First-principles data

crystal  case  method  remark  result
Cu (111), bare  reaction SiH2(NEt2)2 → C8H21N2Si* + H* (by C-H scission; SiH2(NEt2)2 = bis(diethylamino)silane), 1.48 nm² of surface per supercell  rev-vdW-DF2//r²SCAN+rVV10  not checked against measurements  energy of the adsorbed products relative to the separated reactants -0.42 eV
reaction MoO2(acac)2* + O* → MoO2(acac)* + CH3C(O)2CHC(CH3)O* on Mo(111)  acac: acetylacetonate  RPBE//rev-vdW-DF2  this method puts whole depositions too far uphill  surface reaction energy ΔE, each adsorbate in its own cell -0.52 eV